DFT results

| crystal | space group | case | method | remark | result |
|---|---|---|---|---|---|
| AlGa3P4 | P-43m, #215 | H_i, ordered alloy | DD-RSH-CAM | a lower state may be missing; this method missed its lab check | highest stable defect charge state 1 e; lowest stable charge state -1 e |
| MgSe2Zn | P-4m2, #115 | Sb_Mg, ordered alloy | r²SCAN+rVV10 with HSE06 band edges | a charge may not be stable | highest stable defect charge state 3 e |